Relaxed structures from a DFT study of one NO molecule in amorphous SiO2 with one OH group to six Si (modelled as Si36O75H6)

They can include metastable forms, forms that only their symmetry keeps from distorting, and reference structures, such as a clean host or a free molecule. Many lattices were held, and may come from another functional. Learned potentials proposed many of the starting structures, and made any amorphous part.

A cell of the film with one added NO (6 H, 1 N, 76 O and 36 Si atoms, net moment 1 μB), relaxed in r2SCAN+rVV10:
119
Lattice="11.9688 -0.2539 -0.1469 -0.2523 11.9555 0.0988 -0.1467 0.0987 11.6706" pbc="T T T"
Si 11.301 1.597 -0.05
O 1.558 4.632 0.019
O 10.855 9.979 -0.039
O 3.483 0.848 0.059
O 7.775 3.179 0.071
O 5.168 3.308 0.318
Si 8.044 4.781 0.287
Si 4.972 9.147 0.341
O 0.914 1.602 0.376
Si -0.015 4.673 0.365
O 6.608 5.484 0.548
O 4.885 10.763 0.638
Si 5.133 4.848 0.832
O 10.573 1.158 1.322
O 8.872 8.802 1.307
O 9.037 5.108 1.529
O 5.441 8.379 1.671
O 11.594 4.319 1.804
H 6.181 8.669 2.223
H 5.662 0.069 2.251
O 4.767 4.882 2.381
Si 10.155 4.561 2.539
Si 10.854 0.176 2.579
O 5.45 0.957 2.571
O 9.507 10.963 2.665
O 0.091 11.697 2.732
Si 9.118 9.401 2.793
O 2.883 0.329 2.897
O 9.538 3.226 3.225
Si 4.153 1.143 3.525
H 10.307 7.623 3.583
O 10.268 8.593 3.583
O 7.686 9.394 3.59
Si 1.408 11.433 3.62
O 3.878 2.726 3.69
Si 4.581 4.195 3.824
O 10.517 5.6 3.754
O 1.749 9.835 3.818
O 10.666 1.014 3.983
Si 10.134 2.455 4.52
O 6.05 4.097 4.482
O 3.607 5.195 4.633
O 1.034 5.612 4.872
O 1.37 0.061 5.004
O 4.394 0.487 5.005
Si 11.46 5.084 5.007
O 4.082 9.748 4.958
O 11.262 3.463 5.127
Si 2.567 9.196 5.094
Si 7.569 10.033 5.098
H 9.236 11.625 5.122
O 6.316 11.035 5.181
O 2.596 7.602 5.255
H 6.221 3.769 5.376
Si 2.492 5.993 5.449
O 8.918 10.805 5.522
Si 4.772 11.05 5.631
O 9.045 2.184 5.694
O 7.382 8.83 6.156
O 10.986 5.92 6.304
O 1.903 9.871 6.445
Si 1.022 11.25 6.514
O 11.467 10.575 6.623
O 2.634 5.514 7.002
Si 8.605 2.851 7.115
O 7.008 3.147 7.086
O 8.5 6.665 7.103
O 4.535 10.919 7.224
O 9.368 4.231 7.342
Si 9.808 5.763 7.404
Si 8.212 8.228 7.396
O 1.794 0.33 7.537
O 1.906 3.025 7.472
O 4.48 3.641 7.552
O 9.659 8.916 7.57
Si 2.976 4.187 7.874
N 4.641 7.677 7.864
Si 10.555 10.197 7.889
O 5.566 1.232 8.009
O 11.633 1.527 8.034
Si 5.765 2.819 8.088
Si 1.294 1.72 8.204
H 2.261 9.159 8.304
O 9.651 11.46 8.324
O 9.008 1.902 8.362
O 4.898 6.753 8.529
Si 5.107 11.652 8.535
Si 10.274 0.977 8.757
O 10.412 6.158 8.842
O 7.368 8.43 8.754
O 6.496 10.932 8.955
O 11.559 9.875 9.114
O 2.668 9.206 9.181
O 2.865 4.47 9.46
O 6.13 3.23 9.602
O 1.863 1.726 9.706
Si 6.963 9.617 9.774
O 4.136 11.615 9.829
O 2.068 6.82 10.168
O 10.543 0.897 10.353
Si 9.957 6.348 10.375
Si 2.247 8.385 10.504
O 8.614 5.477 10.637
Si 2.554 5.405 10.739
O 9.65 7.883 10.701
O 5.813 9.043 10.74
O 8.243 10.063 10.661
Si 0.038 10.19 10.81
O 1.072 11.395 11.033
Si 1.846 0.947 11.117
Si 6.213 2.722 11.144
O 0.823 8.83 11.142
Si 4.672 0.171 11.249
O 5.99 1.127 11.234
O 10.999 3.263 11.238
O 11.176 5.877 11.313
Si 9.328 9.231 11.514
O 3.868 5.692 11.625
O 3.38 8.667 11.614

A cell of the film with one added NO (6 H, 1 N, 76 O and 36 Si atoms, net moment 1 μB), relaxed in r2SCAN+rVV10:
119
Lattice="11.9688 -0.2539 -0.1469 -0.2523 11.9555 0.0988 -0.1467 0.0987 11.6706" pbc="T T T"
Si 11.3 1.599 -0.051
O 1.552 4.637 0.023
O 10.883 9.961 -0.031
O 3.483 0.858 0.065
O 7.774 3.175 0.07
O 5.168 3.297 0.331
Si 8.038 4.778 0.286
O 0.913 1.602 0.374
Si -0.021 4.674 0.368
Si 4.985 9.154 0.36
O 6.601 5.478 0.551
O 4.869 10.769 0.662
Si 5.129 4.838 0.841
O 10.575 1.164 1.323
O 8.867 8.819 1.294
O 9.031 5.108 1.527
O 5.435 8.386 1.697
O 11.587 4.317 1.806
H 5.648 0.061 2.255
H 6.174 8.675 2.252
O 4.763 4.876 2.39
Si 10.147 4.562 2.539
Si 10.857 0.183 2.58
O 5.456 0.947 2.595
O 9.51 10.971 2.664
O 0.095 11.702 2.734
Si 9.116 9.409 2.783
O 2.887 0.331 2.91
O 9.53 3.229 3.228
Si 4.157 1.139 3.545
H 10.297 7.626 3.571
O 10.264 8.596 3.569
O 7.684 9.404 3.581
Si 1.409 11.434 3.625
O 3.885 2.722 3.711
O 10.505 5.607 3.75
Si 4.576 4.197 3.837
O 1.751 9.836 3.822
O 10.669 1.022 3.984
Si 10.13 2.46 4.523
O 6.043 4.117 4.503
O 3.585 5.19 4.635
O 1.017 5.634 4.877
O 1.362 0.059 5.009
O 4.39 0.48 5.026
Si 11.444 5.097 5.007
O 4.086 9.745 4.965
O 11.253 3.475 5.129
Si 2.57 9.197 5.097
Si 7.574 10.038 5.091
H 9.24 11.632 5.121
O 6.319 11.037 5.185
O 2.601 7.604 5.275
H 6.21 3.787 5.396
Si 2.479 5.994 5.455
O 8.924 10.809 5.515
Si 4.777 11.044 5.643
O 9.042 2.183 5.696
O 7.393 8.831 6.144
O 10.959 5.931 6.301
O 1.908 9.873 6.448
Si 1.018 11.246 6.518
O 11.466 10.558 6.623
O 2.61 5.511 7.009
Si 8.597 2.847 7.117
O 6.997 3.131 7.091
O 8.478 6.669 7.129
O 4.552 10.898 7.238
O 9.348 4.233 7.341
Si 9.79 5.765 7.409
Si 8.2 8.238 7.402
O 1.785 0.322 7.544
O 1.91 3.015 7.465
O 4.876 7.39 7.466
O 4.478 3.658 7.555
O 9.649 8.916 7.587
Si 2.967 4.186 7.878
Si 10.555 10.194 7.894
O 5.522 1.235 8.015
O 11.633 1.533 8.037
Si 5.751 2.818 8.093
Si 1.293 1.717 8.204
H 2.272 9.168 8.292
O 9.657 11.464 8.319
O 9.007 1.903 8.365
N 4.792 6.885 8.513
Si 5.099 11.653 8.548
O 7.337 8.457 8.747
Si 10.275 0.979 8.758
O 10.408 6.149 8.844
O 6.501 10.965 8.978
O 11.563 9.874 9.116
O 2.705 9.188 9.157
O 2.849 4.454 9.465
O 6.121 3.224 9.608
O 1.865 1.727 9.705
Si 6.98 9.647 9.785
O 4.129 11.602 9.844
O 2.082 6.814 10.157
O 10.541 0.896 10.354
Si 9.951 6.345 10.376
Si 2.28 8.379 10.484
O 8.604 5.478 10.636
O 8.288 10.084 10.634
Si 2.552 5.399 10.74
O 9.645 7.881 10.696
O 5.862 9.078 10.787
Si 0.06 10.184 10.807
O 1.083 11.396 11.03
Si 1.848 0.95 11.117
Si 6.21 2.716 11.15
O 0.858 8.83 11.125
O 5.989 1.12 11.239
O 10.997 3.264 11.236
Si 4.667 0.169 11.261
O 11.167 5.878 11.318
Si 9.344 9.235 11.506
O 3.863 5.678 11.632
O 3.412 8.657 11.596

A cell of the film with one added NO (6 H, 1 N, 76 O and 36 Si atoms, net moment 1 μB), relaxed in r2SCAN+rVV10:
119
Lattice="11.9688 -0.2539 -0.1469 -0.2523 11.9555 0.0988 -0.1467 0.0987 11.6706" pbc="T T T"
Si 11.321 1.605 -0.052
O 10.836 9.955 -0.025
O 3.484 0.832 0.089
O 7.782 3.163 0.109
O 5.171 3.31 0.305
Si 0.001 4.681 0.339
Si 8.058 4.765 0.304
O 0.934 1.614 0.373
Si 4.965 9.144 0.366
O 6.626 5.473 0.586
O 4.901 10.759 0.67
Si 5.145 4.839 0.85
O 10.595 1.178 1.323
O 8.789 8.875 1.3
O 9.067 5.117 1.525
O 5.417 8.365 1.696
O 11.621 4.339 1.78
H 5.66 0.073 2.293
H 6.1 8.705 2.292
O 4.783 4.849 2.401
Si 10.194 4.581 2.535
Si 10.859 0.191 2.579
O 5.416 0.961 2.59
O 9.476 11.015 2.665
O 0.072 11.66 2.723
Si 9.039 9.466 2.788
O 2.866 0.263 2.888
O 9.579 3.25 3.229
Si 4.096 1.131 3.517
O 3.758 2.708 3.629
H 10.182 7.66 3.584
O 10.159 8.63 3.592
O 7.604 9.526 3.579
Si 1.384 11.381 3.612
O 10.577 5.622 3.738
Si 4.543 4.128 3.822
O 1.729 9.784 3.819
N 7.586 6.473 3.923
O 10.71 1.04 3.981
O 6.482 6.79 4.106
Si 10.174 2.477 4.524
O 5.995 3.889 4.475
O 3.624 5.159 4.656
O 1.068 5.644 4.92
O 4.073 9.798 4.949
O 1.344 0.018 4.993
O 4.334 0.529 5.022
Si 11.487 5.115 5.013
O 11.292 3.493 5.14
Si 2.579 9.19 5.096
Si 7.53 10.121 5.107
H 9.216 11.689 5.143
O 6.285 11.128 5.244
O 2.684 7.599 5.282
H 6.161 3.627 5.391
Si 2.538 5.992 5.478
O 8.895 10.864 5.528
O 9.086 2.189 5.695
Si 4.73 11.102 5.653
O 7.349 8.89 6.135
O 10.981 5.958 6.294
O 1.896 9.85 6.444
Si 1.007 11.226 6.514
O 11.456 10.54 6.634
O 2.694 5.529 7.036
O 8.478 6.711 7.026
Si 8.623 2.865 7.105
O 7.018 3.1 7.079
O 4.472 10.936 7.24
O 9.331 4.278 7.297
Si 9.777 5.807 7.367
Si 8.155 8.257 7.375
O 1.785 0.324 7.517
O 1.951 3.025 7.491
O 4.521 3.649 7.572
O 9.584 8.962 7.612
Si 3.019 4.189 7.896
Si 10.526 10.216 7.903
O 5.544 1.223 8.04
O 11.666 1.558 8.047
Si 5.789 2.801 8.104
Si 1.324 1.716 8.206
H 2.282 9.144 8.292
O 9.657 11.512 8.303
O 9.053 1.961 8.375
Si 5.073 11.642 8.555
O 7.269 8.392 8.719
Si 10.302 1.011 8.759
O 10.347 6.207 8.817
O 6.458 10.903 8.945
O 11.52 9.887 9.132
O 2.666 9.224 9.176
O 2.922 4.476 9.481
O 6.18 3.212 9.612
O 1.902 1.692 9.704
Si 6.932 9.588 9.761
O 4.126 11.602 9.864
O 2.1 6.827 10.163
O 10.564 0.897 10.355
Si 9.934 6.339 10.367
Si 2.253 8.396 10.494
O 8.611 5.438 10.634
O 8.249 10.04 10.59
Si 2.584 5.419 10.749
O 9.604 7.852 10.756
O 5.819 9.03 10.776
Si 0.021 10.182 10.821
Si 1.856 0.931 11.126
O 0.816 8.821 11.124
O 1.054 11.386 11.057
Si 6.228 2.712 11.158
O 11.017 3.266 11.222
Si 4.677 0.163 11.281
O 5.994 1.119 11.254
O 11.187 5.869 11.258
Si 9.295 9.232 11.513
O 3.368 8.692 11.619
O 1.43 4.739 11.678
O 3.885 5.708 11.656

A cell of the film with one added NO (6 H, 1 N, 76 O and 36 Si atoms, net moment 1 μB), relaxed in r2SCAN+rVV10:
119
Lattice="11.9688 -0.2539 -0.1469 -0.2523 11.9555 0.0988 -0.1467 0.0987 11.6706" pbc="T T T"
Si 11.32 1.605 -0.049
O 1.572 4.64 0.02
O 10.838 9.959 -0.035
O 3.482 0.825 0.086
O 7.779 3.164 0.11
O 5.17 3.308 0.329
Si 8.055 4.767 0.302
O 0.933 1.609 0.371
Si -0.004 4.68 0.35
Si 4.968 9.141 0.358
O 6.622 5.477 0.572
O 4.902 10.756 0.667
Si 5.145 4.844 0.855
O 10.597 1.186 1.33
O 8.796 8.877 1.295
O 9.06 5.118 1.527
O 5.422 8.356 1.685
O 11.609 4.335 1.79
H 5.647 0.05 2.272
H 6.109 8.687 2.281
O 4.797 4.873 2.411
Si 10.18 4.581 2.541
Si 10.861 0.198 2.584
O 5.425 0.94 2.58
O 9.483 11.017 2.664
O 0.076 11.67 2.729
Si 9.049 9.468 2.782
O 2.872 0.263 2.889
O 9.563 3.252 3.238
Si 4.109 1.129 3.508
O 3.778 2.708 3.61
H 10.199 7.66 3.569
O 10.167 8.629 3.585
O 7.615 9.523 3.573
Si 1.389 11.386 3.616
O 10.561 5.625 3.744
Si 4.547 4.133 3.822
O 7.593 6.51 3.82
O 1.727 9.787 3.821
O 10.706 1.045 3.986
N 6.519 6.802 4.168
Si 10.165 2.479 4.53
O 5.997 3.899 4.483
O 3.611 5.148 4.656
O 1.059 5.649 4.915
O 4.07 9.801 4.948
O 1.354 0.022 4.997
O 4.349 0.535 5.017
Si 11.479 5.118 5.014
O 11.285 3.496 5.14
Si 2.578 9.19 5.097
Si 7.534 10.11 5.102
O 6.29 11.115 5.243
H 9.204 11.691 5.162
O 2.681 7.598 5.28
H 6.158 3.659 5.405
Si 2.531 5.992 5.476
O 8.897 10.853 5.53
Si 4.734 11.103 5.649
O 9.079 2.189 5.703
O 7.356 8.868 6.12
O 10.982 5.957 6.3
O 1.896 9.849 6.447
Si 1.008 11.226 6.516
O 11.456 10.54 6.629
O 2.685 5.53 7.034
O 8.479 6.698 7.041
Si 8.621 2.865 7.115
O 7.018 3.116 7.096
O 4.475 10.942 7.237
O 9.345 4.269 7.311
Si 9.783 5.801 7.377
Si 8.158 8.247 7.371
O 1.779 0.323 7.524
O 1.944 3.026 7.487
O 4.514 3.652 7.576
O 9.585 8.956 7.601
Si 3.01 4.191 7.896
Si 10.527 10.209 7.897
O 5.546 1.229 8.043
O 11.662 1.559 8.055
Si 5.784 2.81 8.113
Si 1.319 1.718 8.207
H 2.276 9.141 8.289
O 9.662 11.505 8.306
O 9.044 1.95 8.38
Si 5.077 11.647 8.552
O 7.269 8.397 8.71
Si 10.299 1.006 8.765
O 10.359 6.202 8.824
O 6.463 10.909 8.939
O 11.522 9.869 9.123
O 2.665 9.215 9.171
O 2.907 4.476 9.482
O 6.161 3.22 9.625
O 1.904 1.702 9.704
Si 6.934 9.592 9.754
O 4.129 11.6 9.861
O 2.092 6.823 10.169
O 10.557 0.897 10.361
Si 9.937 6.338 10.371
Si 2.253 8.393 10.492
O 8.613 5.437 10.634
O 8.25 10.041 10.585
Si 2.576 5.415 10.754
O 9.605 7.853 10.752
O 5.819 9.033 10.766
Si 0.022 10.18 10.812
O 1.052 11.389 11.034
Si 1.855 0.931 11.12
O 0.819 8.824 11.127
Si 6.221 2.714 11.169
O 11.017 3.266 11.226
Si 4.677 0.159 11.278
O 5.99 1.12 11.254
O 11.184 5.871 11.273
Si 9.297 9.234 11.507
O 3.372 8.688 11.613
O 3.879 5.701 11.658

A cell of the film with one added NO (6 H, 1 N, 76 O and 36 Si atoms, net moment 1 μB), relaxed in r2SCAN+rVV10:
119
Lattice="11.9688 -0.2539 -0.1469 -0.2523 11.9555 0.0988 -0.1467 0.0987 11.6706" pbc="T T T"
Si 11.326 1.62 -0.065
O 10.852 9.966 -0.017
O 3.497 0.86 0.067
O 7.777 3.177 0.092
O 5.167 3.312 0.282
Si -0.009 4.7 0.349
Si 8.042 4.781 0.296
O 0.942 1.642 0.356
Si 4.962 9.153 0.366
O 6.607 5.484 0.565
O 4.887 10.771 0.66
Si 5.128 4.845 0.818
O 10.604 1.175 1.307
O 8.826 8.854 1.307
O 9.041 5.127 1.526
O 5.395 8.379 1.705
O 11.606 4.362 1.791
H 5.644 0.013 2.23
H 6.141 8.651 2.257
O 4.738 4.859 2.362
Si 10.168 4.589 2.531
Si 10.87 0.192 2.564
O 5.447 0.898 2.567
O 9.487 11.014 2.661
O 0.084 11.662 2.707
Si 9.099 9.451 2.79
O 2.88 0.255 2.866
O 9.567 3.245 3.213
Si 4.13 1.093 3.491
O 3.822 2.672 3.605
H 10.321 7.682 3.559
O 10.271 8.651 3.557
O 7.683 9.449 3.612
Si 1.398 11.375 3.593
O 10.515 5.632 3.745
Si 4.522 4.132 3.78
O 1.756 9.781 3.794
O 10.718 1.044 3.965
Si 10.169 2.478 4.508
O 5.985 4.008 4.456
O 3.526 5.095 4.6
O 1.018 5.686 4.89
O 4.104 9.761 4.94
O 4.357 0.492 4.999
Si 11.45 5.129 5.007
O 11.278 3.503 5.124
N 5.968 6.756 5.053
Si 2.599 9.175 5.07
Si 7.581 10.118 5.108
H 9.27 11.691 5.108
O 1.099 11.959 5.075
O 2.687 7.583 5.241
O 6.316 11.107 5.193
H 6.152 3.636 5.335
Si 2.502 5.981 5.442
O 8.935 10.883 5.517
Si 4.767 11.072 5.63
O 9.081 2.189 5.677
O 5.53 6.724 6.133
O 7.388 8.942 6.189
O 10.962 5.961 6.299
O 1.92 9.838 6.42
Si 1.025 11.21 6.497
O 11.479 10.52 6.632
O 2.658 5.515 6.999
Si 8.616 2.861 7.089
O 7.009 3.09 7.055
O 8.477 6.72 7.064
O 4.524 10.916 7.221
O 9.314 4.277 7.289
Si 9.768 5.803 7.38
Si 8.179 8.268 7.412
O 1.801 0.31 7.498
O 1.957 3.005 7.46
O 4.515 3.664 7.56
O 9.623 8.948 7.641
Si 3.002 4.187 7.868
Si 10.552 10.215 7.909
O 5.524 1.228 8.022
O 11.671 1.546 8.016
Si 5.78 2.806 8.084
Si 1.329 1.701 8.181
H 2.292 9.136 8.279
O 9.667 11.506 8.295
O 9.054 1.954 8.354
Si 5.086 11.644 8.542
Si 10.309 1.01 8.74
O 10.36 6.182 8.827
O 7.296 8.414 8.754
O 6.476 10.928 8.961
O 11.551 9.922 9.141
O 2.66 9.237 9.168
O 2.877 4.476 9.452
O 6.183 3.216 9.59
O 1.897 1.68 9.683
Si 6.948 9.616 9.782
O 4.129 11.6 9.846
O 2.086 6.836 10.139
O 10.577 0.917 10.336
Si 9.932 6.352 10.368
Si 2.254 8.402 10.483
O 8.602 5.464 10.636
O 8.258 10.07 10.623
Si 2.563 5.424 10.721
O 9.614 7.877 10.728
O 5.833 9.05 10.79
Si 0.039 10.196 10.834
Si 1.863 0.947 11.118
Si 6.228 2.718 11.137
O 0.824 8.828 11.128
O 1.074 11.394 11.091
O 6 1.123 11.231
O 11.005 3.285 11.233
Si 4.679 0.171 11.259
O 11.174 5.891 11.28
Si 9.312 9.241 11.517
O 3.878 5.708 11.608
O 3.374 8.691 11.605
O 1.417 4.759 11.674

A cell of the film with one added NO (6 H, 1 N, 76 O and 36 Si atoms, net moment 1 μB), relaxed in r2SCAN+rVV10:
119
Lattice="11.9688 -0.2539 -0.1469 -0.2523 11.9555 0.0988 -0.1467 0.0987 11.6706" pbc="T T T"
Si 11.326 1.617 -0.063
O 10.856 9.965 -0.014
O 3.498 0.863 0.067
O 7.779 3.175 0.089
O 5.17 3.305 0.288
Si -0.012 4.695 0.349
Si 8.043 4.779 0.292
O 0.942 1.64 0.358
Si 4.966 9.152 0.372
O 6.607 5.481 0.557
O 4.882 10.771 0.661
Si 5.131 4.839 0.822
O 10.604 1.173 1.309
O 8.827 8.852 1.309
O 9.039 5.124 1.525
O 5.403 8.386 1.715
O 11.604 4.357 1.79
H 5.635 0.009 2.225
H 6.148 8.666 2.265
O 4.754 4.854 2.368
Si 10.167 4.587 2.53
Si 10.872 0.19 2.566
O 5.444 0.894 2.569
O 9.489 11.011 2.662
O 0.084 11.658 2.712
Si 9.092 9.451 2.792
O 2.879 0.247 2.867
O 9.566 3.244 3.214
Si 4.127 1.091 3.491
O 3.814 2.67 3.598
H 10.284 7.668 3.567
O 10.246 8.638 3.57
O 7.675 9.461 3.612
Si 1.398 11.369 3.597
O 10.515 5.632 3.743
Si 4.524 4.125 3.784
O 1.757 9.775 3.801
O 10.718 1.044 3.967
Si 10.171 2.479 4.509
O 5.979 3.987 4.468
O 3.521 5.094 4.59
O 1.017 5.697 4.897
O 5.883 6.927 4.883
O 4.108 9.763 4.943
O 4.353 0.494 5
Si 11.449 5.132 5.006
O 11.281 3.506 5.122
Si 2.604 9.174 5.077
Si 7.583 10.128 5.111
H 9.281 11.695 5.093
O 1.101 11.955 5.078
O 2.702 7.582 5.25
O 6.316 11.115 5.197
H 6.141 3.626 5.35
Si 2.506 5.979 5.445
O 8.936 10.897 5.515
Si 4.768 11.076 5.633
O 9.083 2.194 5.68
N 5.559 6.775 5.99
O 7.399 8.956 6.195
O 10.953 5.963 6.296
O 1.924 9.835 6.426
Si 1.028 11.207 6.501
O 11.481 10.517 6.636
O 2.66 5.51 7
Si 8.617 2.86 7.093
O 7.011 3.093 7.059
O 8.469 6.717 7.065
O 4.527 10.915 7.224
O 9.317 4.274 7.303
Si 9.765 5.804 7.382
Si 8.181 8.27 7.415
O 1.804 0.307 7.502
O 1.952 3.003 7.461
O 4.513 3.657 7.56
O 9.631 8.937 7.643
Si 3 4.182 7.87
Si 10.558 10.206 7.914
O 5.531 1.226 8.022
O 11.669 1.537 8.016
Si 5.781 2.805 8.086
Si 1.326 1.698 8.183
H 2.296 9.131 8.291
O 9.669 11.493 8.304
O 9.052 1.944 8.353
Si 5.089 11.644 8.544
Si 10.307 1.002 8.742
O 10.361 6.187 8.826
O 7.302 8.417 8.759
O 6.477 10.928 8.967
O 11.559 9.912 9.144
O 2.671 9.227 9.177
O 2.878 4.473 9.453
O 6.179 3.216 9.593
O 1.893 1.682 9.685
Si 6.951 9.617 9.788
O 4.128 11.602 9.846
O 2.085 6.831 10.148
O 10.576 0.912 10.338
Si 9.934 6.354 10.368
Si 2.26 8.395 10.493
O 8.603 5.467 10.634
O 8.26 10.072 10.629
Si 2.562 5.417 10.726
O 9.619 7.878 10.73
O 5.837 9.051 10.797
Si 0.045 10.192 10.838
Si 1.864 0.947 11.119
Si 6.229 2.715 11.139
O 0.832 8.827 11.137
O 1.078 11.393 11.088
O 6.002 1.12 11.23
O 11.002 3.281 11.232
Si 4.679 0.172 11.26
O 11.175 5.888 11.28
Si 9.316 9.242 11.52
O 3.874 5.697 11.616
O 3.382 8.678 11.614
O 1.414 4.75 11.674

A cell of the film with one added NO (6 H, 1 N, 76 O and 36 Si atoms, net moment 1 μB), relaxed in r2SCAN+rVV10:
119
Lattice="11.9688 -0.2539 -0.1469 -0.2523 11.9555 0.0988 -0.1467 0.0987 11.6706" pbc="T T T"
O 3.446 0.96 0.008
Si 11.21 1.526 -0.004
O 10.938 9.951 0.025
O 7.739 3.128 0.096
O 1.551 4.429 0.062
O 3.96 5.574 0.11
O 5.129 3.274 0.299
Si 8.042 4.726 0.343
O 0.823 1.551 0.437
Si -0.024 4.561 0.417
O 4.541 10.654 0.368
O 6.597 5.422 0.621
Si 5.129 4.768 0.903
H 4.061 7.305 1.115
O 4.338 8.222 1.254
O 10.485 1.059 1.365
O 9.061 8.696 1.417
O 9.043 5.027 1.588
O 7.199 11.499 1.788
O 11.606 4.219 1.86
N 6.561 10.528 1.935
O 4.765 4.779 2.449
Si 10.904 0.143 2.638
Si 10.177 4.504 2.599
O 5.472 1.339 2.669
O 0.192 11.802 2.725
H 6.237 0.759 2.764
O 9.693 10.824 2.829
Si 9.34 9.248 2.914
O 2.976 0.453 2.965
O 9.545 3.191 3.308
O 10.544 8.456 3.635
Si 1.487 11.544 3.641
Si 4.201 1.275 3.664
H 10.546 7.484 3.656
O 10.587 5.552 3.795
O 7.953 9.194 3.761
O 1.807 9.944 3.844
O 10.686 0.988 4.037
O 3.794 2.815 3.986
Si 4.577 4.254 3.962
Si 10.158 2.424 4.597
O 6.059 4.156 4.584
O 3.671 5.382 4.676
O 1.376 0.183 5.009
O 4.525 0.471 5.049
O 1.092 5.584 4.997
O 4.145 9.726 4.96
O 6.416 10.971 5.04
Si 11.507 5.054 5.077
Si 2.603 9.278 5.115
O 11.296 3.433 5.191
Si 7.684 9.976 5.159
H 9.371 11.549 5.155
O 2.533 7.691 5.364
H 6.256 3.906 5.498
Si 2.527 6.073 5.557
O 8.973 10.814 5.64
Si 4.903 11.004 5.596
O 9.062 2.166 5.766
O 11.013 5.92 6.347
O 7.387 8.891 6.313
O 1.995 10.056 6.441
Si 1.022 11.371 6.515
O 11.49 10.611 6.621
O 7.018 3.255 7.108
O 2.761 5.553 7.091
Si 8.602 2.885 7.157
O 8.548 6.693 7.181
O 4.76 10.839 7.203
O 9.402 4.241 7.362
O 1.742 0.457 7.55
Si 9.848 5.77 7.458
Si 8.244 8.245 7.511
O 1.821 3.141 7.562
O 4.451 3.516 7.565
O 9.694 8.942 7.667
H 1.919 9.066 7.843
O 5.796 1.182 7.91
Si 3.01 4.19 7.94
Si 10.542 10.279 7.884
O 11.537 1.6 8.048
Si 5.797 2.778 8.077
Si 1.195 1.815 8.242
O 9.579 11.52 8.263
O 8.932 1.951 8.438
O 1.676 8.334 8.435
Si 5.207 11.65 8.518
Si 10.2 1.003 8.779
O 10.445 6.104 8.913
O 7.395 8.408 8.87
O 11.538 10.119 9.141
O 6.474 10.893 9.178
O 3.013 4.437 9.543
O 6.103 3.149 9.613
O 4.062 11.789 9.661
O 1.701 1.785 9.761
Si 7.007 9.564 9.936
Si 1.977 8.202 9.998
O 1.913 6.637 10.312
O 10.479 0.849 10.371
Si 9.992 6.295 10.446
O 3.398 8.854 10.415
O 8.623 5.455 10.714
Si 2.541 5.285 10.837
O 9.731 7.841 10.76
O 8.309 10.006 10.79
Si 0.07 10.229 10.806
O 5.919 8.933 10.935
O 0.823 8.823 10.957
Si 4.552 0.191 11.143
O 1.15 11.381 11.093
Si 1.781 0.98 11.151
Si 6.183 2.66 11.158
O 5.929 1.064 11.262
O 10.912 3.197 11.301
O 11.203 5.789 11.382
Si 4.461 9.183 11.592
Si 9.424 9.173 11.607

A cell of the film with one added NO (6 H, 1 N, 76 O and 36 Si atoms, net moment 1 μB), relaxed in r2SCAN+rVV10:
119
Lattice="11.9688 -0.2539 -0.1469 -0.2523 11.9555 0.0988 -0.1467 0.0987 11.6706" pbc="T T T"
O 3.445 0.961 0.009
Si 11.209 1.53 0.003
O 10.923 9.951 0.025
O 7.741 3.124 0.105
O 1.549 4.432 0.066
O 3.96 5.572 0.108
O 5.128 3.273 0.291
O 4.527 10.646 0.346
O 0.823 1.555 0.446
Si -0.024 4.565 0.426
Si 8.043 4.722 0.352
O 6.597 5.418 0.627
Si 5.128 4.764 0.903
H 4.011 7.291 1.062
O 4.272 8.211 1.212
O 10.482 1.058 1.369
O 9.069 8.68 1.43
O 9.042 5.026 1.598
O 7.13 11.445 1.837
O 11.607 4.223 1.87
N 6.525 10.447 1.937
O 4.756 4.768 2.446
Si 10.899 0.14 2.641
Si 10.176 4.506 2.609
H 6.224 0.758 2.712
O 5.465 1.351 2.659
O 0.187 11.797 2.729
O 9.684 10.824 2.828
Si 9.351 9.243 2.922
O 2.971 0.454 2.966
O 9.546 3.192 3.316
O 10.568 8.467 3.639
Si 1.484 11.542 3.642
Si 4.201 1.273 3.662
H 10.574 7.495 3.665
O 10.589 5.552 3.806
O 7.97 9.176 3.776
O 1.81 9.943 3.845
O 10.683 0.985 4.041
O 3.801 2.812 4
Si 4.584 4.25 3.963
Si 10.16 2.422 4.602
O 6.072 4.157 4.571
O 3.685 5.383 4.682
O 1.377 0.178 5.012
O 4.531 0.46 5.04
O 1.101 5.573 4.995
O 4.144 9.716 4.964
O 6.417 10.954 5.034
Si 11.516 5.049 5.082
Si 2.601 9.272 5.116
O 11.3 3.428 5.196
Si 7.69 9.968 5.166
H 9.373 11.546 5.159
O 2.53 7.685 5.368
H 6.274 3.908 5.485
Si 2.533 6.067 5.558
O 8.971 10.817 5.65
Si 4.907 10.995 5.593
O 9.065 2.164 5.772
O 7.393 8.889 6.327
O 11.033 5.916 6.356
O 1.992 10.049 6.443
Si 1.022 11.366 6.518
O 11.487 10.611 6.625
O 7.024 3.264 7.111
O 2.765 5.544 7.093
Si 8.607 2.888 7.16
O 8.566 6.694 7.184
O 4.765 10.837 7.199
O 9.412 4.241 7.36
Si 9.862 5.769 7.463
Si 8.252 8.242 7.522
O 1.744 0.451 7.552
O 1.824 3.134 7.567
O 4.455 3.504 7.573
O 9.698 8.945 7.685
H 1.873 9.041 7.826
O 5.822 1.176 7.898
Si 3.013 4.181 7.944
Si 10.541 10.287 7.891
O 11.538 1.597 8.048
Si 5.807 2.771 8.077
Si 1.195 1.807 8.246
O 9.574 11.525 8.27
O 8.935 1.959 8.446
O 1.621 8.315 8.421
Si 5.214 11.649 8.512
Si 10.2 1.007 8.784
O 10.453 6.097 8.922
O 7.397 8.394 8.879
O 11.543 10.142 9.147
O 6.468 10.88 9.183
O 3.011 4.432 9.546
O 6.114 3.132 9.615
O 4.067 11.811 9.651
O 1.694 1.774 9.766
Si 6.993 9.548 9.941
Si 1.951 8.199 9.979
O 1.913 6.637 10.312
O 10.482 0.855 10.376
O 3.371 8.874 10.366
Si 9.993 6.292 10.453
O 8.626 5.45 10.723
Si 2.539 5.284 10.837
O 9.725 7.839 10.759
O 8.282 9.99 10.815
Si 0.061 10.232 10.814
O 5.888 8.911 10.918
O 0.804 8.818 10.95
Si 4.55 0.194 11.138
O 1.144 11.376 11.121
Si 1.777 0.976 11.16
Si 6.187 2.653 11.163
O 5.931 1.057 11.279
O 10.911 3.202 11.31
O 11.203 5.794 11.393
Si 4.426 9.178 11.56
Si 9.414 9.165 11.615
